Computed values

SiO2 on (001) silicon (model 2), Si dangling bond (backed by three Si, a centre of the Pb family) near the interface, 1.1 Å on the silicon side of interface no. 1; HISS (remark: one site in one model; shallow levels aren't counted); charge state of lowest formation energy with E_F at the silicon valence band edge: 0.00 e; charge state of lowest formation energy at the Si conduction band minimum: -1 e
interstitial H near the interfaces of the HfO2/SiO2 stack on Si(001), 6.5 Å into Si, measured from interface 1, the upper (001) Si face in contact with SiO2, 2 Si bonds (q = +1), 1 Si bonds (q = -1); TASK (remark: one site in one model; shallow levels aren't counted; its depth differs with its charge); charge state of lowest formation energy with E_F at the silicon valence band edge: 1 e; charge state of lowest formation energy at the Si conduction band minimum: -1 e